First-principles data

According to r²SCAN, rhombohedral SrMg(SO4)2 [R-3] has a Sr-projected mean phonon frequency of 100 cm-1, a Mg-projected mean phonon frequency of 306 cm-1, a S-projected mean phonon frequency of 697 cm-1 and an O-projected mean phonon frequency of 520 cm-1.

At the r²SCAN level, Ba3GdRe2O9 [P63/mmc] shows a mean phonon frequency of 268 cm-1, a Debye temperature θD from the average phonon frequency of 514 K, a width of the widest forbidden frequency range between phonon bands of 133 cm-1, a zero-point vibrational energy (ZPVE) of 49.9 meV/atom and an isochoric specific heat capacity (298 K) of 0.290 J/(g K).

At the r²SCAN level, rhombohedral SrGeF6 [R-3] shows a Sr-projected mean phonon frequency of 127 cm-1, a Ge-projected mean phonon frequency of 314 cm-1 and a F-projected mean phonon frequency of 316 cm-1.

According to r²SCAN, monoclinic Cu2HgSiSeS3 [Cm] has a Cu-projected mean phonon frequency of 111 cm-1, a Hg-projected mean phonon frequency of 57 cm-1, a Si-projected mean phonon frequency of 367 cm-1, a Se-projected mean phonon frequency of 162 cm-1 and a S-projected mean phonon frequency of 269 cm-1.

At the r²SCAN level, orthorhombic BaH2 shows a Ba-projected mean phonon frequency of 86 cm-1 and a H-projected mean phonon frequency of 708 cm-1.

According to r²SCAN+U, orthorhombic NiMoO4 [Cmcm] has a Ni-projected mean phonon frequency of 211 cm-1, a Mo-projected mean phonon frequency of 296 cm-1 and an O-projected mean phonon frequency of 456 cm-1.

According to r²SCAN, orthorhombic ZnGa2O4 [Imma] has a Zn-projected mean phonon frequency of 197 cm-1, a Ga-projected mean phonon frequency of 239 cm-1 and an O-projected mean phonon frequency of 469 cm-1.

According to r²SCAN+rVV10, monoclinic KBiGeS4 [P21/c] has a K-projected mean phonon frequency of 98 cm-1, a Bi-projected mean phonon frequency of 71 cm-1, a Ge-projected mean phonon frequency of 213 cm-1 and a S-projected mean phonon frequency of 221 cm-1.